First-principles data

## Sc2CrRu5B2 (space group P4/mbm, No. 127)
r2SCAN results
interband ε2 at 0.5 eV: 44
interband ε2 at 0.75 eV: 45
interband ε2 at 1 eV: 40
interband ε2 at 1.25 eV: 33
interband ε2 at 1.5 eV: 40
interband ε2 at 2 eV: 33

## Nb3WMo8 (space group Immm, No. 71)
r2SCAN results
density of states at the Fermi level with spin-orbit coupling: 0.50 per eV per atom

## Li4RhHfO6 (space group C2, No. 5)
HSE06 results
calculated smallest valence-to-conduction band separation at the same k-point: 1.77 eV

## SrPb (space group Cmcm)
r2SCAN results
NN Pb–Pb separation: 3.12 Å
Sr–Pb nearest-neighbor distance: 3.47 Å